Calculated properties

## Nb19Ge5 (space group P2/m), (31-3) surface
DFT-r2SCAN results
surface energy σ: 2.17 J m⁻²